compound & method & remark & result \\
\hline
gas-phase reaction Sc(NH$_2$)Cl$_2$ + NH$_3$ → Sc(NH$_2$)$_2$Cl + HCl & ωB97M-V//ωB97X-D3(BJ) & this method missed its lab check on transition metals' reaction enthalpies & reaction enthalpy at 298 K 105.7 kJ/mol; Gibbs energy of reaction at 100 °C and 1 bar 105.7 kJ/mol; Gibbs energy of reaction at 200 °C and 1 bar 105.1 kJ/mol; Gibbs energy of reaction at 300 °C and 1 bar 104.3 kJ/mol; Gibbs energy of reaction at 400 °C and 1 bar 103.3 kJ/mol \\
gas-phase ligand exchange AlH(CH3CH(CH3)O)(CH3) + AlH3 → AlH2(CH3CH(CH3)O) + AlH2(CH3) & CCSD(T)//ωB97X-D3(BJ) & not checked against measurements & reaction enthalpy at 298 K 3.0 kJ/mol \\
the gas-phase ligand exchange WH3Cl2 + AlH3 → WH4Cl + AlH2Cl & CCSD(T)//ωB97X-D3(BJ) & not checked against measurements; strong spin-orbit coupling is left out & reaction enthalpy at 298 K -9.7 kJ/mol \\
oxidative addition reaction RhCl(PF3) + GeH4 → RhH(GeH3)Cl(PF3) in the gas phase & CCSD(T)//ωB97X-D3(BJ) & the same calculation in ωB97M-V missed its lab check on transition metals' reaction enthalpies & reaction enthalpy at 298 K -198.6 kJ/mol \\